Simulation summary

Compound, Symmetry, Theory, Remark, Result
(1 0 1) tetragonal Ag4TeS5 surface, "I4/m, no. 87", DFT-r2SCAN, -, specific surface energy 0.4 J m-2
orthorhombic ScIrSi, "Pnma, no. 62", DFT-r2SCAN, -, "plasma energy ħω_p (r2SCAN) 1.91 eV; ρ(300 K) for 8 nm × 8 nm wire from r2SCAN 87.9 micro-ohm cm; r2SCAN electron-phonon resistivity at 77 K in the Ziman approximation 9.61 micro-ohm cm; τ_Drude (300 K, r2SCAN) 18.0 fs; phonon-limited TCR at 300 K 0.386 % per K; ratio of the largest to the smallest principal resistivity calculated with r2SCAN 2.30"
trigonal CaMg2Bi2, "P-3m1, no. 164", r²SCAN+rVV10, -, total magnetic moment per atom 0.0 Bohr magnetons per atom
tetragonal Ho5ZnSe4, "I4/m, no. 87", DFT-r2SCAN, 4f moments left out, total magnetic moment per atom 0.0 Bohr magnetons per atom
tetragonal In2BiP, "I-42d, no. 122", DFT-HSE06, -, calculated density 6.22 g/cc; decomposition energy (negative if stable) 45 meV per atom
rhombohedral CdGa10O16, "R3m, no. 160", Boltzmann equation in the hybrid HSE06, -, "proportion of lattice thermal conductivity due to interband phonon tunnelling at 300 K (Boltzmann transport, HSE06) 11.66 %; max/min LTC anisotropy at 300 K (DFT-HSE06 + BTE) 1.32; lattice thermal conductivity along the least conductive direction at 300 K (BTE, HSE06) 6.18 W/(m·K); mean ratio of phonon linewidth to phonon frequency at 300 K from the Boltzmann equation with HSE06 force constants 2.21 %; κl,avg (HSE06, T = 300 K) 6.8 W/(m·K)"
tetragonal Al2AsP, "P-4m2, no. 115", DFT-r2SCAN, -, "a-axis lattice thermal conductivity at 300 K (r2SCAN, phonon BTE) 69.32 W/(m·K); κ_lat,b (300 K, BTE, r2SCAN) 69.32 W/(m·K); c-axis phonon thermal conductivity κph at T = 300 K (Boltzmann transport equation, r²SCAN meta-GGA) 53.99 W/(m·K); Λ at κ_cum/κL = 0.5 (r2SCAN phonon BTE, 300 K) 427.4 nm; r2SCAN-BTE orientationally averaged lattice thermal conductivity at 300 K in the isotopically pure limit 64.21 W/(m·K); 4ph scattering rate Γ_4ph normalised by the total rate for heat-carrying modes at 300 K (BTE with r2SCAN force constants) 7.5 %"
hexagonal Cr3AlC2, "P6_3/mmc, no. 194", DFT-r2SCAN, -, V/N 11 Å³ per atom